DFT results

Within DFT-r2SCAN, a (110) slab of cubic Ag<sub>7</sub>CrO<sub>12</sub> (F-43m, cubic) (no spin) is found to have an E<sub>vac</sub> − E<sub>F</sub> of 6.18 eV.
A (001) slab of monoclinic CsRuIr<sub>2</sub>As<sub>3</sub> (P2<sub>1</sub>/m, monoclinic) was studied in DFT-r2SCAN, where its E<sub>vac</sub> − E<sub>F</sub> equals 3.02 eV.